ordered PbHg0.5Cd0.5F4 [No. 123], element: F, temperature: 800, vacancies: 0 by PET-MAD corrected by r2SCAN, by classical dynamics -> log10 tracer self-diffusion coefficient of fluorine at 800 K with no defects introduced (DFT-corrected force-field MD, value or upper bound) -4.90 cm²/s, log₁₀ σ_F (ionic, 800 K, perfect crystal, value or upper limit) 0.41 log₁₀ of S/cm, F diffusion activation energy Ea (pristine crystal, MD with a DFT-corrected MLIP) 0.27 eV
Pb2GaF7 [No. 2], element: F, temperature: 800, vacancies: 0 by PET-MAD corrected by r2SCAN, by classical dynamics (remark: an upper limit) -> log10 tracer self-diffusion coefficient of fluorine at 800 K with no defects introduced (DFT-corrected force-field MD, value or upper bound) -6.48 cm²/s, log₁₀ σ_F (ionic, 800 K, perfect crystal, value or upper limit) -1.47 log₁₀ of S/cm